Calculated properties

ordered Sn<sub>0.5</sub>Si<sub>0.5</sub>O<sub>2</sub> (Cmmm)
functional: rVV10
V/N: 10.3 Å³ per atom

Ga4AlP5 (R3m), -0.75% biaxial strain in the (0001) plane
functional: PET-OMat-S (machine-learned potential)
V/N: 20.6 Å³ per atom